InGaZnO$_4$ in a low-density amorphous state at 5.53 g/cm³, O atom (of a hydroxyl; neighbours Zn at 1.97 Å (which has 4 O), Ga at 2.21 Å (5 O), In at 2.25 Å (6 O); H at 0.968 Å; 0.97 Å from the defect) at interstitial H (charge +1; as a hydroxyl; nearest metals Zn at 2.5 Å, Ga at 2.7 Å, In at 2.8 Å, Zn at 2.9 Å and Zn at 3.0 Å)
functional: r2SCAN ΔSCF
remark: a learned potential made the glass; without the cell's charged background, about 0.2 eV higher per unit of positive charge
ΔBE(O 1s) relative to the O mean in the defect-free film: 2.03 eV

a-Al$_2$O$_3$/a-SiO$_2$ stack, O atom (bonded to 3 Al at 1.77 to 1.88 Å; 2.3 Å from the defect's centre; 3.7 Å into the amorphous Al2O3 from the interface) at interstitial H (charge -1; 2.2 Å into the amorphous Al2O3 from the interface) in a stack
functional: HSE06 ΔSCF
remark: atoms' shifts narrowly missed their lab check; one small model of the interface; includes a wider rearrangement of the stack
O 1s XPS peak shift toward higher binding energy from the average position inside the amorphous Al$_2$O$_3$ before the defect is introduced: -0.30 eV

orthorhombic Hf0.5Zr0.5O2(100) on amorphous SiO2, O atom (bonded to 1 Si at 1.69 Å, 1 Zr at 2.17 Å and 1 Hf at 2.24 Å; 3.7 Å from the defect's centre; 1.2 Å into the orthorhombic Hf0.5Zr0.5O2 from the interface) at an O vacancy (charge +2; 2.1 Å into the amorphous SiO2 from the interface) in a stack
functional: PBEsol ΔSCF on HSE06 geometries
remark: atoms' shifts narrowly missed their lab check; one small model of the interface; the alloy is an ordered stand-in; includes a wider rearrangement of the stack
core-level O 1s binding-energy shift (relative to the mean line inside the orthorhombic Hf0.5Zr0.5O2 without the defect): 1.09 eV
initial-state part of the O 1s shift (relative to the mean line inside the orthorhombic Hf0.5Zr0.5O2 without the defect): 0.58 eV
O 1s ΔBE, final-state part (ref. mean line inside defect-free o-Hf$_{0.5}$Zr$_{0.5}$O$_2$): 0.51 eV

a-In–Ga–Zn–O with cation ratio In:Ga:Zn = 1:1:2, O atom (neighbours Ga at 1.86 Å (which has 4 O), Zn at 2.06 Å (4 O), In at 2.12 Å (6 O), In at 2.23 Å (6 O)), quenched structure 5, no defects
functional: r2SCAN ΔSCF
remark: not checked against measurements; a learned potential made the glass
ΔBE(O 1s) relative to the O mean in the defect-free film: 0.44 eV

indium zinc oxide (amorphous, 1 In per 5 Zn), O atom (of a hydroxyl; neighbours Zn at 1.99 Å (which has 4 O), Zn at 2.04 Å (4 O), Zn at 2.10 Å (5 O); H at 0.966 Å; 0.97 Å from the defect) at interstitial H (charge +1; as a hydroxyl; nearest metals Zn at 2.3 Å, Zn at 2.4 Å, Zn at 2.4 Å, Zn at 2.5 Å and Zn at 2.9 Å)
functional: HSE06 ΔSCF on r2SCAN geometries
remark: a learned potential made the glass; includes a lasting rearrangement of the glass; without the cell's charged background, about 0.2 eV higher per unit of positive charge
ΔBE(O 1s) relative to the O mean in the defect-free film: 1.70 eV

amorphous-phase Ga$_2$O$_3$, O atom (neighbours Ga at 1.84 Å (which has 5 O), Ga at 1.86 Å (4 O), Ga at 1.88 Å (5 O); 2.57 Å from the defect) at interstitial H (charge -1; as H on metal; nearest metals Ga at 1.6 Å, Ga at 2.8 Å, Ga at 2.9 Å, Ga at 3.0 Å and Ga at 3.2 Å)
functional: HSE06 ΔSCF on r2SCAN geometries
remark: not checked against measurements; a learned potential made the glass; usually not the lowest form at this charge; without the cell's charged background, about 0.2 eV higher per unit of positive charge
ΔBE(O 1s) relative to the O mean in the defect-free film: -0.35 eV

am-SiO$_2$ with a surface OH concentration of 4.1 per nm², O atom (bonded to C and Ti; one of 3 alike) of intact adsorbed Ti(OMe)4, surface concentration Γ = 0.69 nm⁻²
functional: HSE06 ΔSCF on r2SCAN+rVV10 geometries
remark: not checked against measurements; one small patch, and a learned potential made the glass; the surface is metastable, as it has a lower form
core-level O 1s binding-energy shift (relative to O bonded to C and Ti in gaseous Ti(OMe)4): 0.26 eV

rutile GeO2 [P42/mnm], As on Ge's site, charge +1, atom: O with 1 As at 1.83 Å and 2 Ge at 1.91 to 1.97 Å, 1.8 Å from the defect
functional: HSE06 ΔSCF on r2SCAN geometries
remark: such values missed their lab check
O 1s core-level shift relative to the perfect crystal: 0.74 eV